Computed values

Compound & Space group & System & Theory & Computed band gap E$_g$ [eV] \\
\hline
Mo$_4$S$_6$SeTe & Pm, monoclinic & sheared by +2.25% between the [010] and [001] axes & HSE06@PBE & 1.0 \\